crystal  system  theory  remark  harmonic normal-mode frequency [cm⁻¹]  ν̃_harm with H replaced by ²H [cm⁻¹]
clean Si(001)-2×1  band of the twist of SiH2 bonded to C and Ge (mixed with the rock of CH3 bonded to Si; one mode per cell) at the reacting site after the step SiH3CH3(g) → SiH2CH3* + H* (at neighbouring atoms of two dimers in one row (bare Si and bare Ge)), 2.4 nm² cell  r²SCAN+rVV10  the product may have lower forms  606  434